First-principles data

Within ωB97M-V/SMD//B3LYP-D4, the wet-chemical oxidation of the Ge-H bond in a Ge(GeH3)(SiH3)2-H cluster representing SiGe by aqueous HO2⁻ (+3 explicit H2O, 1 M etchant, 1-step oxidation) (remark: this method missed its lab check; the change with temperature is unreliable; probably too high, as this functional overestimates saddles with a long O-O bond; ωB97M-V's barriers for Ge and SiGe are far above those from measured etch rates) is found to have a Gibbs energy barrier at 80 °C (largest rise from the reactants or any minimum reached first) of 139.5 kJ/mol and a log10 of the Eyring rate per bond in s⁻¹ (80 °C, 1 mol/L of etchant) of -7.8.